Computed values

Task: estimate the r2SCAN, from the Fermi surface result for Bi3Ni (space group Pnma).
Answer: mean plasma frequency 3.13 eV